Rh3Fe3AsP2 (No. 6), +1.5% uniaxial strain along [010] by PBE => longest As bond length in the first coordination shell 2.574 angstrom, mean strain normal to the load axis -0.684 %
gamma-Li3AsO4 (No. 62), +0.75% biaxial strain in the (001) plane by PBE => longest As bond length in the first coordination shell 1.730 angstrom, relative change in the (001) interplanar spacing -0.575 %
Tl3AsSe2S (No. 8), +0.75% biaxial strain in the (001) plane by PBEsol => longest As bond length in the first coordination shell 2.428 angstrom, relative change in the (001) interplanar spacing -0.831 %
WAs2O7 (No. 14), +2.4% biaxial strain in the (010) plane by LDA => longest As bond length in the first coordination shell 2.367 angstrom, relative change in the (010) interplanar spacing -2.649 %
InTlAsBr (No. 69), -2% biaxial strain in the (100) plane by PBEsol => longest As bond length in the first coordination shell 2.653 angstrom, relative change in the (100) interplanar spacing 1.339 %
MnP-type FeAs (No. 62) by PBEsol => longest As bond length in the first coordination shell 2.458 angstrom
WTiAs2 (No. 44), +0.5% biaxial strain in the (010) plane by PBEsol => longest As bond length in the first coordination shell 2.581 angstrom, relative change in the (010) interplanar spacing -0.534 %
AlB5As6 (No. 38), at 2 GPa by PBE+D3(BJ) => longest As bond length in the first coordination shell 2.030 angstrom, ΔV/V -6.006 %